DFT results

DFT (r2SCAN) predicts that substitutional platinum on the aluminum site in Al3YN4 (Cm) (chemically ordered alloy, 2a site, 4 N neighbors, mean bond length 1.95 Å) has a nearest-neighbor Pt-N distance (charge state -1) of 2.00 Å, a Pt dopant offset from the lattice site at q = -1 of 0.64 Å, a nearest-neighbor Pt-N distance (charge state -2) of 2.10 Å, a Pt dopant offset from the lattice site at q = -2 of 0.73 Å, a nearest-neighbor Pt-N distance (charge state -3) of 2.09 Å and a Pt dopant offset from the lattice site at q = -3 of 0.85 Å.
DD-RSH-CAM predicts that substitutional platinum on the indium site in ordered In0.125Al0.875N (Cm) (chemically ordered alloy) has a nearest-neighbor Pt-N distance (charge state +3) of 1.89 Å, a Pt dopant offset from the lattice site at q = +3 of 0.09 Å, a nearest-neighbor Pt-N distance (charge state +2) of 1.95 Å, a Pt dopant offset from the lattice site at q = +2 of 0.12 Å, a nearest-neighbor Pt-N distance (charge state +1) of 1.98 Å and a Pt dopant offset from the lattice site at q = +1 of 0.05 Å.